{"formula": "GdMgGa", "sg": "P-62m", "xc": "DFT-r2SCAN", "Gd 5d orbital occupancy per atom": 2.2, "band center ε_5d − EF of occupied Gd states [eV]": -1.92, "Gd 4f orbital occupancy per atom": 7.0, "band center ε_4f − EF of occupied Gd states [eV]": -5.64, "Ga 4s orbital occupancy per atom": 1.3, "band center ε_4s − EF of occupied Ga states [eV]": -6.39}
{"formula": "KCoTaSe3", "sg": "P21/m", "xc": "DFT-r2SCAN", "K 3p orbital occupancy per atom": 6.0, "band center ε_3p − EF of occupied K states [eV]": -15.17, "Co 3d orbital occupancy per atom": 7.8, "band center ε_3d − EF of occupied Co states [eV]": -2.34, "Ta 5d orbital occupancy per atom": 3.8, "Se 4p orbital occupancy per atom": 4.7}